crystal & symmetry & theory & largest magnetic moment from the spin density integrated over an atomic sphere [μB] & energy by which the best altermagnetic configuration is favored over the best non-altermagnetic one [meV per magnetic atom] \\
\hline
Na$_{2}$TiCl$_{4}$ & Pbam & r2SCAN+U & 1.57 & -7.8 \\